Computed values

| formula | space group | system | method | remark | result |
|---|---|---|---|---|---|
| TiW | Cmmm | (100) surface, 7.9 Å film | PBEsol | - | work function φ 3.85 eV |
| ordered MoTe1.5S0.5 | Cm, #8 | 2D form, 1 layer | HSE06@PBE | doubtful | E_vac − E_VBM 5.37 eV |
| monoclinic HNaO | - | (010) surface, 8.4 Å film | HSE06@PBE | - | theoretical E_g (direct) 4.294 eV |
| Bi2S3Sb2Te3 | Cm, #8 | - | LDA | - | theoretical widest DOS gap near the Fermi level E_F 0.384 eV; theoretical ε(lowest unoccupied) − ε(highest occupied) 0.384 eV |